{"compound": "UFe4C4", "space_group": "I4/m, No. 87", "method": "LDA", "remark": "doubtful: it includes the strain energy of another functional's geometry", "ΔE_f [eV per atom]": -0.11}
{"compound": "Sc3Ag3MnSe8", "space_group": "R-3m, No. 166", "method": "LDA", "remark": "doubtful: it includes the strain energy of another functional's geometry", "ΔE_f [eV per atom]": -0.82}
{"compound": "Sn3Ge3SeS3Te2", "space_group": "P1, No. 1", "system": "ordering with P1 symmetry, 38% of pairs unlike", "method": "r²SCAN", "remark": "doubtful: it includes the strain energy of another functional's geometry", "ΔE_f [eV per atom]": -0.20}
{"compound": "Sn3S5Te", "space_group": "P3m1, No. 156", "method": "HSE06", "remark": "doubtful: it includes the strain energy of another functional's geometry", "ΔE_f [eV per atom]": -0.30}
{"compound": "ZrTa3C3Si", "space_group": "R3m, No. 160", "method": "SG4", "remark": "doubtful: it includes the strain energy of another functional's geometry", "ΔE_f [eV per atom]": -0.66}
{"compound": "Fe4Se5", "space_group": "Cmcm, No. 63", "method": "HSE06", "remark": "not the ground state; doubtful: it includes the strain energy of another functional's geometry", "ΔE_f [eV per atom]": -0.02}
{"compound": "Ti2Fe2Rh2InAl", "space_group": "P-4m2, No. 115", "method": "r²SCAN", "ΔE_f [eV per atom]": -0.53}
{"compound": "In3PAs2", "space_group": "Pm, No. 6", "system": "ordering with Pm symmetry, 50% of pairs unlike", "method": "PET-OMat-S (machine-learned potential)", "ΔE_f [eV per atom]": -0.23}
{"compound": "AsSb", "space_group": "P63mc, No. 186", "method": "r2SCAN+rVV10", "ΔE_f [eV per atom]": 0.21}
{"compound": "Cd2SnSiAs4", "space_group": "I-42m, No. 121", "method": "PBEsol", "ΔE_f [eV per atom]": -0.05}
{"compound": "Ir2Cu4Al9", "space_group": "P-3m1, No. 164", "method": "MS-PBEl", "remark": "doubtful: it includes the strain energy of another functional's geometry", "ΔE_f [eV per atom]": -0.48}
{"compound": "KAuS2", "space_group": "Cmcm, No. 63", "method": "rSCAN", "remark": "doubtful: it includes the strain energy of another functional's geometry", "ΔE_f [eV per atom]": -0.65}
{"compound": "Al2Ga2S5Se", "space_group": "C2, No. 5", "method": "HSE06", "ΔE_f [eV per atom]": -0.82}
{"compound": "Sn3Br2I4", "space_group": "P-3m1", "method": "vdW-DF-cx", "remark": "doubtful: it includes the strain energy of another functional's geometry", "ΔE_f [eV per atom]": -0.96}
{"compound": "CsRbPtC2", "space_group": "P3m1, No. 156", "method": "r2SCAN+rVV10", "ΔE_f [eV per atom]": -0.17}
{"compound": "LaRu2Ga", "space_group": "Cmcm, No. 63", "method": "vdW-DF-cx", "remark": "doubtful: it includes the strain energy of another functional's geometry", "ΔE_f [eV per atom]": -0.24}
{"compound": "MnCo3Pt2Ni2", "space_group": "P-4m2, No. 115", "method": "PET-OMat-S (machine-learned potential)", "ΔE_f [eV per atom]": -0.12}
{"compound": "Ir3Rh3Pt2Al8", "space_group": "Fmm2, No. 42", "system": "ordering with Fmm2 symmetry, 43% of pairs unlike", "method": "PET-MAD-S 1.6 (machine-learned potential)", "remark": "doubtful: it relaxed to a cell whose proportions differ from the given one's by over 8%", "ΔE_f [eV per atom]": -1.07}
{"compound": "In4SnSe4", "space_group": "Pa-3, No. 205", "method": "LDA", "ΔE_f [eV per atom]": -0.45}
{"compound": "XeF2", "space_group": "Fm-3m, No. 225", "lab value": "XeF2 (solid, I4/mmm): formation enthalpy -162.8 kJ/mol (298.15 K)", "method": "HSE06+D3(BJ)", "remark": "doubtful: it includes the strain energy of another functional's geometry", "ΔE_f [eV per atom]": 0.67}
{"compound": "WRh7", "space_group": "Fm-3m, No. 225", "method": "PBEsol", "ΔE_f [eV per atom]": -0.12}
{"compound": "NiCu2Al4", "space_group": "Cmmm, No. 65", "method": "BEEF-vdW", "ΔE_f [eV per atom]": -0.30}
{"compound": "Nb5Ir", "space_group": "C2/m, No. 12", "method": "r²SCAN", "ΔE_f [eV per atom]": -0.29}
{"compound": "Pb7S2SeTe4", "space_group": "R3m", "method": "SevenNet-l3i5 (machine-learned potential)", "ΔE_f [eV per atom]": -0.46}